Calculations on ZnGaAlTe4 (space group I-4) with r²SCAN and r²SCAN+rVV10 (remark: signs depend on the cell's orientation) yield a lattice-mediated part of the Pockels coefficient r<sub>41</sub> of -0.26 pm/V, a lattice-mediated part of the Pockels coefficient r<sub>63</sub> of -0.06 pm/V, a lattice-mediated part of the Pockels coefficient r<sub>51</sub> of 0.27 pm/V and a lattice-mediated part of the Pockels coefficient r<sub>13</sub> of 0.12 pm/V.

Calculations on monoclinic InPSe2S2 (space group C2) with r²SCAN and r²SCAN+rVV10 (remark: signs depend on the cell's orientation) yield a lattice-mediated part of the Pockels coefficient r<sub>61</sub> of -2.37 pm/V, a lattice-mediated part of the Pockels coefficient r<sub>12</sub> of -0.86 pm/V, a lattice-mediated part of the Pockels coefficient r<sub>32</sub> of 1.13 pm/V, a lattice-mediated part of the Pockels coefficient r<sub>41</sub> of 1.07 pm/V, a lattice-mediated part of the Pockels coefficient r<sub>52</sub> of 0.81 pm/V and a lattice-mediated part of the Pockels coefficient r<sub>63</sub> of 0.69 pm/V.

Calculations on SnSbBS<sub>4</sub> (space group P2<sub>1</sub>, monoclinic) with r²SCAN and r²SCAN+rVV10 (remark: signs depend on the cell's orientation) yield a lattice-mediated part of the Pockels coefficient r<sub>12</sub> of -10.1 pm/V, a lattice-mediated part of the Pockels coefficient r<sub>22</sub> of -2.86 pm/V, a lattice-mediated part of the Pockels coefficient r<sub>52</sub> of 2.56 pm/V, a lattice-mediated part of the Pockels coefficient r<sub>61</sub> of -1.50 pm/V, a lattice-mediated part of the Pockels coefficient r<sub>43</sub> of -0.81 pm/V and a lattice-mediated part of the Pockels coefficient r<sub>63</sub> of 0.61 pm/V.

With r²SCAN and r²SCAN+rVV10, we obtain for BaSeS<sub>2</sub> (space group P-42<sub>1</sub>m, tetragonal) (remark: signs depend on the cell's orientation) a lattice-mediated part of the Pockels coefficient r<sub>63</sub> of 0.78 pm/V and a lattice-mediated part of the Pockels coefficient r<sub>41</sub> of 0.46 pm/V.

Calculations on Ag<sub>6</sub>TaVS<sub>8</sub> (space group P-4m2, tetragonal) with r²SCAN and r²SCAN+rVV10 (remark: signs depend on the cell's orientation) yield a lattice-mediated part of the Pockels coefficient r<sub>13</sub> of -0.24 pm/V and a lattice-mediated part of the Pockels coefficient r<sub>51</sub> of -0.20 pm/V.

With DFT-r2SCAN, we obtain for ordered FeSe<sub>0.5</sub>S<sub>1.5</sub> (space group Pm, monoclinic) (remark: signs depend on the cell's orientation) a lattice-mediated part of the Pockels coefficient r<sub>21</sub> of -0.30 pm/V, a lattice-mediated part of the Pockels coefficient r<sub>11</sub> of -0.25 pm/V, a lattice-mediated part of the Pockels coefficient r<sub>31</sub> of -0.15 pm/V, a lattice-mediated part of the Pockels coefficient r<sub>13</sub> of -0.16 pm/V, a lattice-mediated part of the Pockels coefficient r<sub>62</sub> of -0.14 pm/V and a lattice-mediated part of the Pockels coefficient r<sub>23</sub> of -0.09 pm/V.

Calculations on TeSO<sub>4</sub> (space group Cc, monoclinic) with DFT-r2SCAN (remark: signs depend on the cell's orientation) yield a lattice-mediated part of the Pockels coefficient r<sub>11</sub> of -14.0 pm/V, a lattice-mediated part of the Pockels coefficient r<sub>53</sub> of -10.5 pm/V, a lattice-mediated part of the Pockels coefficient r<sub>51</sub> of -9.38 pm/V, a lattice-mediated part of the Pockels coefficient r<sub>13</sub> of -7.82 pm/V, a lattice-mediated part of the Pockels coefficient r<sub>31</sub> of -5.66 pm/V and a lattice-mediated part of the Pockels coefficient r<sub>21</sub> of -2.84 pm/V.

With DFT-r2SCAN, we obtain for Li<sub>2</sub>CaHfF<sub>8</sub> (space group I-4, tetragonal) (remark: signs depend on the cell's orientation) a lattice-mediated part of the Pockels coefficient r<sub>51</sub> of 0.65 pm/V, a lattice-mediated part of the Pockels coefficient r<sub>13</sub> of 0.18 pm/V, a lattice-mediated part of the Pockels coefficient r<sub>63</sub> of 0.19 pm/V and a lattice-mediated part of the Pockels coefficient r<sub>41</sub> of -0.21 pm/V.

Calculations on YInTeS (space group R3m) with r²SCAN and r²SCAN+rVV10 (remark: signs depend on the cell's orientation) yield a lattice-mediated part of the Pockels coefficient r<sub>22</sub> of -4.99 pm/V, a lattice-mediated part of the Pockels coefficient r<sub>33</sub> of 5.58 pm/V, a lattice-mediated part of the Pockels coefficient r<sub>13</sub> of -0.20 pm/V and a lattice-mediated part of the Pockels coefficient r<sub>51</sub> of -0.57 pm/V.

With DFT-r2SCAN, we obtain for ordered Sr<sub>3.5</sub>Ca<sub>0.5</sub>PtO<sub>6</sub> (space group R32, rhombohedral) (remark: signs depend on the cell's orientation) a lattice-mediated part of the Pockels coefficient r<sub>11</sub> of -0.30 pm/V and a lattice-mediated part of the Pockels coefficient r<sub>41</sub> of 0.07 pm/V.

With r²SCAN and r²SCAN+rVV10, we obtain for NbSeO<sub>5</sub> (space group P1, triclinic) (remark: signs depend on the cell's orientation) a lattice-mediated part of the Pockels coefficient r<sub>33</sub> of 13.1 pm/V, a lattice-mediated part of the Pockels coefficient r<sub>53</sub> of 11.3 pm/V, a lattice-mediated part of the Pockels coefficient r<sub>43</sub> of 8.44 pm/V, a lattice-mediated part of the Pockels coefficient r<sub>22</sub> of 7.89 pm/V, a lattice-mediated part of the Pockels coefficient r<sub>32</sub> of 7.49 pm/V and a lattice-mediated part of the Pockels coefficient r<sub>31</sub> of 7.10 pm/V.

Calculations on SnSe<sub>2</sub> (space group I-42d, tetragonal) with r²SCAN and r²SCAN+rVV10 (remark: signs depend on the cell's orientation) yield a lattice-mediated part of the Pockels coefficient r<sub>41</sub> of -5.72 pm/V and a lattice-mediated part of the Pockels coefficient r<sub>63</sub> of -1.92 pm/V.

Calculations on Mg<sub>2</sub>HgS<sub>3</sub> (space group Fdd2, orthorhombic) with DFT-r2SCAN (remark: signs depend on the cell's orientation) yield a lattice-mediated part of the Pockels coefficient r<sub>13</sub> of -3.44 pm/V, a lattice-mediated part of the Pockels coefficient r<sub>23</sub> of 2.71 pm/V, a lattice-mediated part of the Pockels coefficient r<sub>51</sub> of -1.84 pm/V, a lattice-mediated part of the Pockels coefficient r<sub>42</sub> of 1.74 pm/V and a lattice-mediated part of the Pockels coefficient r<sub>33</sub> of -0.04 pm/V.

With r²SCAN and r²SCAN+rVV10, we obtain for Ba<sub>2</sub>YAlS<sub>5</sub> (space group Cmc2<sub>1</sub>, orthorhombic) (remark: signs depend on the cell's orientation) a lattice-mediated part of the Pockels coefficient r<sub>23</sub> of -1.09 pm/V, a lattice-mediated part of the Pockels coefficient r<sub>42</sub> of -0.59 pm/V, a lattice-mediated part of the Pockels coefficient r<sub>33</sub> of -0.41 pm/V, a lattice-mediated part of the Pockels coefficient r<sub>13</sub> of 0.09 pm/V and a lattice-mediated part of the Pockels coefficient r<sub>51</sub> of -0.04 pm/V.

Calculations on ZnAlAsS (space group R3m, rhombohedral) with DFT-r2SCAN (remark: signs depend on the cell's orientation) yield a lattice-mediated part of the Pockels coefficient r<sub>51</sub> of -0.15 pm/V, a lattice-mediated part of the Pockels coefficient r<sub>22</sub> of -0.02 pm/V, a lattice-mediated part of the Pockels coefficient r<sub>13</sub> of -0.10 pm/V and a lattice-mediated part of the Pockels coefficient r<sub>33</sub> of -0.52 pm/V.

Calculations on BaAu<sub>2</sub>GeSeS<sub>3</sub> (space group P1, triclinic) with r²SCAN and r²SCAN+rVV10 (remark: signs depend on the cell's orientation) yield a lattice-mediated part of the Pockels coefficient r<sub>31</sub> of -4.48 pm/V, a lattice-mediated part of the Pockels coefficient r<sub>21</sub> of 4.03 pm/V, a lattice-mediated part of the Pockels coefficient r<sub>53</sub> of -0.82 pm/V, a lattice-mediated part of the Pockels coefficient r<sub>62</sub> of 0.53 pm/V, a lattice-mediated part of the Pockels coefficient r<sub>12</sub> of 0.31 pm/V and a lattice-mediated part of the Pockels coefficient r<sub>33</sub> of 0.32 pm/V.

Calculations on ordered Mg<sub>0.2</sub>Cd<sub>0.8</sub>Se (space group R3m, rhombohedral) with r²SCAN and r²SCAN+rVV10 (remark: signs depend on the cell's orientation) yield a lattice-mediated part of the Pockels coefficient r<sub>33</sub> of 0.34 pm/V, a lattice-mediated part of the Pockels coefficient r<sub>22</sub> of -0.56 pm/V, a lattice-mediated part of the Pockels coefficient r<sub>13</sub> of -0.48 pm/V and a lattice-mediated part of the Pockels coefficient r<sub>51</sub> of -0.40 pm/V.

With DFT-r2SCAN, we obtain for ordered ZnW<sub>0.5</sub>Mo<sub>0.5</sub>N<sub>2</sub> (space group P-6m2, hexagonal) (remark: signs depend on the cell's orientation) a lattice-mediated part of the Pockels coefficient r<sub>22</sub> of -0.02 pm/V.

With DFT-r2SCAN, we obtain for BaCa<sub>2</sub>In<sub>6</sub>O<sub>12</sub> (space group P-6, hexagonal) (remark: signs depend on the cell's orientation) a lattice-mediated part of the Pockels coefficient r<sub>22</sub> of 0.10 pm/V and a lattice-mediated part of the Pockels coefficient r<sub>11</sub> of -0.04 pm/V.

Calculations on WSe2 (space group P-6m2) with r²SCAN and r²SCAN+rVV10 (remark: signs depend on the cell's orientation) yield a lattice-mediated part of the Pockels coefficient r<sub>22</sub> of -0.04 pm/V.

With r²SCAN and r²SCAN+rVV10, we obtain for BiTeI (space group P3m1, trigonal) (remark: signs depend on the cell's orientation) a lattice-mediated part of the Pockels coefficient r<sub>51</sub> of 6.49 pm/V, a lattice-mediated part of the Pockels coefficient r<sub>33</sub> of -5.79 pm/V, a lattice-mediated part of the Pockels coefficient r<sub>22</sub> of 4.53 pm/V and a lattice-mediated part of the Pockels coefficient r<sub>13</sub> of -0.87 pm/V.

Calculations on gamma-eucryptite (LiAlSiO<sub>4</sub>) (space group Pc, monoclinic) with DFT-r2SCAN (remark: signs depend on the cell's orientation) yield a lattice-mediated part of the Pockels coefficient r<sub>33</sub> of 0.13 pm/V, a lattice-mediated part of the Pockels coefficient r<sub>13</sub> of -0.16 pm/V, a lattice-mediated part of the Pockels coefficient r<sub>31</sub> of 0.16 pm/V, a lattice-mediated part of the Pockels coefficient r<sub>51</sub> of -0.12 pm/V, a lattice-mediated part of the Pockels coefficient r<sub>62</sub> of 0.12 pm/V and a lattice-mediated part of the Pockels coefficient r<sub>53</sub> of 0.07 pm/V.

Calculations on Na<sub>2</sub>Ga<sub>2</sub>GeS<sub>6</sub> (space group Fdd2, orthorhombic) with DFT-r2SCAN (remark: signs depend on the cell's orientation) yield a lattice-mediated part of the Pockels coefficient r<sub>51</sub> of -0.28 pm/V, a lattice-mediated part of the Pockels coefficient r<sub>13</sub> of 0.31 pm/V, a lattice-mediated part of the Pockels coefficient r<sub>23</sub> of -0.16 pm/V, a lattice-mediated part of the Pockels coefficient r<sub>42</sub> of -0.29 pm/V and a lattice-mediated part of the Pockels coefficient r<sub>33</sub> of 0.61 pm/V.

Calculations on ZnInGaSeS3 (space group P1) with DFT-r2SCAN (remark: signs depend on the cell's orientation) yield a lattice-mediated part of the Pockels coefficient r<sub>52</sub> of 0.78 pm/V, a lattice-mediated part of the Pockels coefficient r<sub>41</sub> of 0.80 pm/V, a lattice-mediated part of the Pockels coefficient r<sub>63</sub> of 0.44 pm/V, a lattice-mediated part of the Pockels coefficient r<sub>43</sub> of 0.20 pm/V, a lattice-mediated part of the Pockels coefficient r<sub>51</sub> of 0.00 pm/V and a lattice-mediated part of the Pockels coefficient r<sub>22</sub> of 0.21 pm/V.

Calculations on Mg<sub>2</sub>CdO<sub>3</sub> (space group Cc, monoclinic) with DFT-r2SCAN (remark: signs depend on the cell's orientation) yield a lattice-mediated part of the Pockels coefficient r<sub>33</sub> of -0.75 pm/V, a lattice-mediated part of the Pockels coefficient r<sub>11</sub> of 0.91 pm/V, a lattice-mediated part of the Pockels coefficient r<sub>62</sub> of -0.80 pm/V, a lattice-mediated part of the Pockels coefficient r<sub>21</sub> of -0.77 pm/V, a lattice-mediated part of the Pockels coefficient r<sub>13</sub> of 0.65 pm/V and a lattice-mediated part of the Pockels coefficient r<sub>23</sub> of 0.56 pm/V.

Calculations on Nb<sub>12</sub>MoO<sub>33</sub> (space group P1, triclinic) with DFT-r2SCAN (remark: signs depend on the cell's orientation) yield a lattice-mediated part of the Pockels coefficient r<sub>31</sub> of -0.48 pm/V, a lattice-mediated part of the Pockels coefficient r<sub>41</sub> of -0.56 pm/V, a lattice-mediated part of the Pockels coefficient r<sub>62</sub> of -0.48 pm/V, a lattice-mediated part of the Pockels coefficient r<sub>53</sub> of 0.47 pm/V, a lattice-mediated part of the Pockels coefficient r<sub>21</sub> of 0.23 pm/V and a lattice-mediated part of the Pockels coefficient r<sub>11</sub> of -0.22 pm/V.

With DFT-r2SCAN, we obtain for MgIn<sub>2</sub>GeO<sub>6</sub> (space group R3, rhombohedral) (remark: signs depend on the cell's orientation) a lattice-mediated part of the Pockels coefficient r<sub>13</sub> of -2.26 pm/V, a lattice-mediated part of the Pockels coefficient r<sub>33</sub> of -1.91 pm/V, a lattice-mediated part of the Pockels coefficient r<sub>11</sub> of -0.28 pm/V, a lattice-mediated part of the Pockels coefficient r<sub>22</sub> of -0.25 pm/V, a lattice-mediated part of the Pockels coefficient r<sub>51</sub> of -0.23 pm/V and a lattice-mediated part of the Pockels coefficient r<sub>41</sub> of 0.07 pm/V.

With DFT-r2SCAN, we obtain for argyrodite Li<sub>6</sub>O(PO<sub>4</sub>)Br (remark: signs depend on the cell's orientation) a lattice-mediated part of the Pockels coefficient r<sub>41</sub> of 1.54 pm/V.

With r²SCAN and r²SCAN+rVV10, we obtain for WOCl<sub>4</sub> (space group I4, tetragonal) (remark: signs depend on the cell's orientation) a lattice-mediated part of the Pockels coefficient r<sub>33</sub> of 8.84 pm/V, a lattice-mediated part of the Pockels coefficient r<sub>13</sub> of 1.32 pm/V, a lattice-mediated part of the Pockels coefficient r<sub>51</sub> of 0.84 pm/V and a lattice-mediated part of the Pockels coefficient r<sub>41</sub> of 0.31 pm/V.

Calculations on LaV<sub>3</sub>O<sub>9</sub> (space group C222<sub>1</sub>, orthorhombic) with DFT-r2SCAN (remark: signs depend on the cell's orientation) yield a lattice-mediated part of the Pockels coefficient r<sub>41</sub> of 1.75 pm/V, a lattice-mediated part of the Pockels coefficient r<sub>52</sub> of 1.51 pm/V and a lattice-mediated part of the Pockels coefficient r<sub>63</sub> of 1.26 pm/V.

With DFT-r2SCAN, we obtain for SrAg2SiSe2S2 (space group C2) (remark: signs depend on the cell's orientation) a lattice-mediated part of the Pockels coefficient r<sub>43</sub> of -2.39 pm/V, a lattice-mediated part of the Pockels coefficient r<sub>32</sub> of -2.09 pm/V, a lattice-mediated part of the Pockels coefficient r<sub>12</sub> of 1.36 pm/V, a lattice-mediated part of the Pockels coefficient r<sub>61</sub> of 1.47 pm/V, a lattice-mediated part of the Pockels coefficient r<sub>41</sub> of 0.60 pm/V and a lattice-mediated part of the Pockels coefficient r<sub>63</sub> of -0.91 pm/V.

Calculations on Sc<sub>11</sub>Nb<sub>3</sub>O<sub>24</sub> (space group P1, triclinic) with DFT-r2SCAN (remark: signs depend on the cell's orientation) yield a lattice-mediated part of the Pockels coefficient r<sub>22</sub> of 2.22 pm/V, a lattice-mediated part of the Pockels coefficient r<sub>23</sub> of -1.67 pm/V, a lattice-mediated part of the Pockels coefficient r<sub>32</sub> of 1.64 pm/V, a lattice-mediated part of the Pockels coefficient r<sub>12</sub> of 0.98 pm/V, a lattice-mediated part of the Pockels coefficient r<sub>33</sub> of 0.87 pm/V and a lattice-mediated part of the Pockels coefficient r<sub>43</sub> of 0.88 pm/V.